Computed values

With r2SCAN, we obtain for rocksalt MgSe (space group Fm-3m, no. 225) an average volume per atom of 20 Å3/atom.
Calculations on an antimony-for-tellurium substitution (Sb_Te) (site 4 of 4) in orthorhombic TiGeTe4 (space group Cmc2_1, no. 36) (1 of 24 replaced) with r2SCAN+D3(BJ)-ATM yield a substitutional energy of 0.7 eV.